{"formula": "Ta-for-Al substitution at the Σ5 (310)[001] symmetric tilt grain boundary in RhAl of CsCl type", "case": "one solute atom per 0.84 nm²", "xc": "r²SCAN", "remark": "not checked against measurements", "impurity segregation energy at the most favourable site with respect to a substitutional lattice site in bulk RhAl (negative = exothermic) [eV]": -1.06}